Computed values

HSE06 on r2SCAN geometries run on BP (F-43m) at 6.25% Si occupancy of the P site (2.7×10²¹ Si atoms per cm³), neutral dopants in a periodic supercell, undoped r2SCAN lattice parameters, without SOC (remark: not checked against measurements) finished: penetration of the Fermi level into the valence band of the impurity-free host with as many holes in a uniform negative background = 0.577 eV
LAK on r2SCAN geometries run on GaSb (F-43m) at a substitutional Cd doping level of 2.7×10²⁰ cm⁻³ (Ga-site dopant fraction x = 1.56%), regular array of uncharged dopant atoms, r2SCAN+rVV10-optimized cell of the undoped host, spin-orbit effects omitted (remark: not checked against measurements) finished: penetration of the Fermi level into the valence band of the impurity-free host with as many holes in a uniform negative background = 0.164 eV
TASK on r2SCAN geometries run on InSb (F-43m) at a substitutional Be doping level of 2.3×10²⁰ cm⁻³ (In-site dopant fraction x = 1.56%), regular array of uncharged dopant atoms, r2SCAN+rVV10-optimized cell of the undoped host, spin-orbit effects omitted (remark: not checked against measurements) finished: E_VBM − EF = 0.131 eV, E_CBM − EF = 0.550 eV
LAK on r2SCAN geometries run on CdTe (F-43m) with N on 3.12% of the Te sites (4.5×10²⁰ cm⁻³), periodic array of neutral dopants, at the undoped r2SCAN+rVV10 lattice, no spin-orbit coupling (remark: not checked against measurements) finished: E_VBM − EF = 0.110 eV, E_CBM − EF = 1.282 eV
LAK on r2SCAN geometries run on InAlP2 (P-4m2) at a substitutional Cd doping level of 1.4×10²¹/cm³ (12.5% of In positions), atomically ordered alloy, neutral dopants on a regular lattice, r2SCAN cell of the dopant-free crystal, SOC off (remark: not checked against measurements) finished: Fermi level position below the VBM in a rigid-band model of the undoped host with the same number of holes = 0.282 eV, DOS at the Fermi level in the rigid-band approximation (undoped host, same hole density) = 9.7e+21 per eV per cm³
LAK on r2SCAN geometries run on AlSb (F-43m) at a substitutional Ge doping level of 5.4×10²⁰ cm⁻³ (Sb-site dopant fraction x = 3.12%), regular array of uncharged dopant atoms, r2SCAN+rVV10-optimized cell of the undoped host, spin-orbit effects omitted (remark: not checked against measurements) finished: Fermi level position below the VBM in a rigid-band model of the undoped host with the same number of holes = 0.180 eV, DOS at the Fermi level in the rigid-band approximation (undoped host, same hole density) = 4.5e+21 per eV per cm³
TASK on r2SCAN geometries run on InAlP2 (space group P-4m2) in which Cd replaces 3.12% of the In atoms (3.4×10²⁰ cm⁻³), atomically ordered alloy, neutral dopants on a regular lattice, r2SCAN cell of the dopant-free crystal, SOC off (remark: not checked against measurements) finished: penetration of the Fermi level into the valence band of the impurity-free host with as many holes in a uniform negative background = 0.155 eV